Simulation summary

Formula	Space group	Case	Theory	Remark	Result
beta-trisilicon tetranitride	-	substitutional Sb on the Si site (Sb_Si), 1×10²⁰ cm⁻³ defects in the -1 charge state, Sb displaced on relaxation into an interstitial–vacancy-like pair, without phonon–carrier scattering	HSE06 (partly with r2SCAN force constants) + T-matrix and Boltzmann transport	the same calculation in r2SCAN missed its lab check on dopants that give free carriers; the defect's scattering is probably a little low; this method makes the pure crystal's conductivity far too high	mean phonon-defect scattering rate τ⁻¹ at a frequency of 2 THz 3.7 ns⁻¹; mean phonon-defect scattering rate τ⁻¹ at a frequency of 3 THz 100 ns⁻¹; mean phonon-defect scattering rate τ⁻¹ at a frequency of 4 THz 190 ns⁻¹; mean phonon-defect scattering rate τ⁻¹ at a frequency of 6 THz 140 ns⁻¹; mean phonon-defect scattering rate τ⁻¹ at a frequency of 8 THz 190 ns⁻¹; mean phonon-defect scattering rate τ⁻¹ at a frequency of 12 THz 160 ns⁻¹
aluminium nitride	-	substitutional C on the N site (C_N), q = -1, n_def = 1 × 10²⁰ cm⁻³, no scattering by free carriers	PBEsol (partly with r2SCAN force constants) + T-matrix and Boltzmann transport	the same calculation in r2SCAN missed its lab check on dopants that give free carriers; the defect's scattering is probably a little low; the change in the bonds probably reaches beyond the atoms calculated	mean phonon-defect scattering rate τ⁻¹ at a frequency of 2 THz 0.065 ns⁻¹; mean phonon-defect scattering rate τ⁻¹ at a frequency of 3 THz 0.41 ns⁻¹; mean phonon-defect scattering rate τ⁻¹ at a frequency of 4 THz 1.5 ns⁻¹; mean phonon-defect scattering rate τ⁻¹ at a frequency of 6 THz 19 ns⁻¹; mean phonon-defect scattering rate τ⁻¹ at a frequency of 8 THz 21 ns⁻¹; mean phonon-defect scattering rate τ⁻¹ at a frequency of 12 THz 11 ns⁻¹
zinc-blende InP	F-43m	B on In's site, neutral, 1e20 defects/cm³	r2SCAN + T-matrix and Boltzmann transport	this method missed its lab check	mean phonon-defect scattering rate τ⁻¹ at a frequency of 0.5 THz 0.083 ns⁻¹; mean phonon-defect scattering rate τ⁻¹ at a frequency of 1 THz 1.8 ns⁻¹; mean phonon-defect scattering rate τ⁻¹ at a frequency of 1.5 THz 15 ns⁻¹; mean phonon-defect scattering rate τ⁻¹ at a frequency of 2 THz 49 ns⁻¹; mean phonon-defect scattering rate τ⁻¹ at a frequency of 3 THz 71 ns⁻¹
4H-carborundum	-	H interstitial (Hᵢ), polytype 4H, defect charge -1, defect conc. 1E20/cm3, excl. free-carrier scattering	HSE06 (partly with r2SCAN force constants) + T-matrix and Boltzmann transport	the same calculation in r2SCAN missed its lab check on dopants that give free carriers; the defect's scattering is probably a little low	mean phonon-defect scattering rate τ⁻¹ at a frequency of 2 THz 0.12 ns⁻¹; mean phonon-defect scattering rate τ⁻¹ at a frequency of 3 THz 0.67 ns⁻¹; mean phonon-defect scattering rate τ⁻¹ at a frequency of 4 THz 2.6 ns⁻¹; mean phonon-defect scattering rate τ⁻¹ at a frequency of 6 THz 46 ns⁻¹; mean phonon-defect scattering rate τ⁻¹ at a frequency of 8 THz 130 ns⁻¹; mean phonon-defect scattering rate τ⁻¹ at a frequency of 12 THz 47 ns⁻¹
aluminium arsenide	-	vacant As lattice site, q = +1, n_def = 1 × 10²⁰ cm⁻³, no scattering by free carriers	PBEsol (partly with r2SCAN force constants) + T-matrix and Boltzmann transport	the same calculation in r2SCAN missed its lab check on dopants that give free carriers; the defect's scattering is probably a little low; a lower structure may have been missed; this charge state may not be the stable one; rough, as an atom is too loosely held to be harmonic	mean phonon-defect scattering rate τ⁻¹ at a frequency of 0.5 THz 1.0 ns⁻¹; mean phonon-defect scattering rate τ⁻¹ at a frequency of 1 THz 380 ns⁻¹; mean phonon-defect scattering rate τ⁻¹ at a frequency of 1.5 THz 48 ns⁻¹; mean phonon-defect scattering rate τ⁻¹ at a frequency of 2 THz 43 ns⁻¹; mean phonon-defect scattering rate τ⁻¹ at a frequency of 3 THz 93 ns⁻¹; mean phonon-defect scattering rate τ⁻¹ at a frequency of 4 THz 100 ns⁻¹
α-Al2O3	R-3c	Ge on Al's site, charge -3, Ge relaxed off the site, no free-carrier scattering, 1e20 defects/cm³	r2SCAN + T-matrix and Boltzmann transport	this method missed its lab check on dopants that give free carriers; the defect's scattering is probably a little low	mean phonon-defect scattering rate τ⁻¹ at a frequency of 2 THz 5.9 ns⁻¹; mean phonon-defect scattering rate τ⁻¹ at a frequency of 3 THz 240 ns⁻¹; mean phonon-defect scattering rate τ⁻¹ at a frequency of 4 THz 310 ns⁻¹; mean phonon-defect scattering rate τ⁻¹ at a frequency of 6 THz 370 ns⁻¹; mean phonon-defect scattering rate τ⁻¹ at a frequency of 8 THz 280 ns⁻¹; mean phonon-defect scattering rate τ⁻¹ at a frequency of 12 THz 300 ns⁻¹
cubic BAs	F-43m	F on As's site, neutral, F relaxed off the site, 1e20 defects/cm³	PBEsol (partly with r2SCAN force constants) + T-matrix and Boltzmann transport	the same calculation in r2SCAN missed its lab check; from a small supercell, whose images affect the defect strongly	mean phonon-defect scattering rate τ⁻¹ at a frequency of 1.5 THz 1.6 ns⁻¹; mean phonon-defect scattering rate τ⁻¹ at a frequency of 2 THz 6.1 ns⁻¹; mean phonon-defect scattering rate τ⁻¹ at a frequency of 3 THz 87 ns⁻¹; mean phonon-defect scattering rate τ⁻¹ at a frequency of 4 THz 110 ns⁻¹; mean phonon-defect scattering rate τ⁻¹ at a frequency of 6 THz 96 ns⁻¹; mean phonon-defect scattering rate τ⁻¹ at a frequency of 8 THz 82 ns⁻¹
zinc-blende GeSi	F-43m	substitutional Ca on the Si site (Ca_Si), ordered structure, charge state -2, off-center Ca, free-carrier scattering neglected, defect concentration 1 × 10²⁰ cm⁻³	PBEsol (partly with r2SCAN force constants) + T-matrix and Boltzmann transport	the same calculation in r2SCAN missed its lab check on dopants that give free carriers; from a small supercell, whose images affect the defect strongly; the real, disordered material conducts heat much less well; rough, as an atom is too loosely held to be harmonic	mean phonon-defect scattering rate τ⁻¹ at a frequency of 0.5 THz 0.11 ns⁻¹; mean phonon-defect scattering rate τ⁻¹ at a frequency of 1 THz 2.6 ns⁻¹; mean phonon-defect scattering rate τ⁻¹ at a frequency of 1.5 THz 220 ns⁻¹; mean phonon-defect scattering rate τ⁻¹ at a frequency of 2 THz 140 ns⁻¹; mean phonon-defect scattering rate τ⁻¹ at a frequency of 3 THz 110 ns⁻¹; mean phonon-defect scattering rate τ⁻¹ at a frequency of 4 THz 97 ns⁻¹
wurtzite ZnO	P63mc	vacancy on O's site, charge +2, no free-carrier scattering, 1e20 defects/cm³	PBEsol (partly with r2SCAN force constants) + T-matrix and Boltzmann transport	the same calculation in r2SCAN missed its lab check on dopants that give free carriers; the defect's scattering is probably a little low; a lower structure may have been missed; this charge state may not be the stable one	mean phonon-defect scattering rate τ⁻¹ at a frequency of 1.5 THz 11 ns⁻¹; mean phonon-defect scattering rate τ⁻¹ at a frequency of 2 THz 66 ns⁻¹; mean phonon-defect scattering rate τ⁻¹ at a frequency of 3 THz 85 ns⁻¹; mean phonon-defect scattering rate τ⁻¹ at a frequency of 4 THz 65 ns⁻¹
beta-gallia	-	vacant O lattice site, threefold-coordinated O site with two tetrahedral Ga neighbors, neutral charge state, defect concentration 1 × 10²⁰ cm⁻³	HSE06 (partly with r2SCAN force constants) + T-matrix and Boltzmann transport	the same calculation in r2SCAN missed its lab check; the longest shear waves are probably too slow; a lower structure may have been missed; this charge state may not be the stable one	mean phonon-defect scattering rate τ⁻¹ at a frequency of 1 THz 0.15 ns⁻¹
magnesium monoxide	-	substitutional Mn on the Mg site (Mn_Mg), 1 × 10^20 defects per cm^3, each with charge +2 and 3 unpaired electrons, no phonon scattering by free carriers	PBEsol (partly with r2SCAN force constants) + T-matrix and Boltzmann transport	the same calculation in r2SCAN missed its lab check on dopants that give free carriers; the defect's scattering is probably a little low; leaves out scattering by the defect's spin or reorientation	mean phonon-defect scattering rate τ⁻¹ at a frequency of 2 THz 0.25 ns⁻¹; mean phonon-defect scattering rate τ⁻¹ at a frequency of 3 THz 1.4 ns⁻¹; mean phonon-defect scattering rate τ⁻¹ at a frequency of 4 THz 6.3 ns⁻¹; mean phonon-defect scattering rate τ⁻¹ at a frequency of 6 THz 88 ns⁻¹; mean phonon-defect scattering rate τ⁻¹ at a frequency of 8 THz 95 ns⁻¹; mean phonon-defect scattering rate τ⁻¹ at a frequency of 12 THz 150 ns⁻¹
bixbyite indium sesquioxide	Ia-3	substitutional Sb on the In site (Sb_In), In site with S₆ symmetry, charge state +2, free-carrier scattering neglected, defect concentration 1 × 10²⁰ cm⁻³	PBEsol (partly with r2SCAN force constants) + T-matrix and Boltzmann transport	the same calculation in r2SCAN missed its lab check on dopants that give free carriers; the defect's scattering is probably a little low	mean phonon-defect scattering rate τ⁻¹ at a frequency of 0.5 THz 0.0072 ns⁻¹; mean phonon-defect scattering rate τ⁻¹ at a frequency of 1 THz 0.11 ns⁻¹; mean phonon-defect scattering rate τ⁻¹ at a frequency of 1.5 THz 0.60 ns⁻¹; mean phonon-defect scattering rate τ⁻¹ at a frequency of 2 THz 2.1 ns⁻¹; mean phonon-defect scattering rate τ⁻¹ at a frequency of 3 THz 23 ns⁻¹; mean phonon-defect scattering rate τ⁻¹ at a frequency of 4 THz 42 ns⁻¹